DFT results

| Crystal | System | Theory | Remark | Result |
|---|---|---|---|---|
| gaseous pyrazine | - | r2SCAN-D4//ωB97X-D3(BJ) | - | adiabatic ionisation potential (AIP) 8.80 eV |
| gaseous TiH4 | name: titanium tetrahydride | B2GP-PLYP-D3(BJ)//ωB97X-D3(BJ) | not checked against measurements; an electronic state is unsure | adiabatic IE with rearrangement upon ionization 7.34 eV |
| gaseous BFI2 | name: fluorodiiodoborane | CCSD(T)//ωB97X-D3(BJ) | not checked against measurements | adiabatic IE with rearrangement upon ionization 9.60 eV; adiabatic electron affinity 0.88 eV; VDE of the anion 2.00 eV |
| gaseous PhCOOH | name: benzoic acid | r2SCAN-D4//ωB97X-D3(BJ) | - | adiabatic ionisation potential (AIP) 9.19 eV |